First-principles data

At2Cl (space group C2)
functional: rVV10
mean Cl-site bond distance (CN = 2): 2.757 Å

monoclinic ZnPb2O2Cl2 (space group C2/m)
functional: r2SCAN+rVV10
mean Cl-site bond distance (CN = 2): 2.685 Å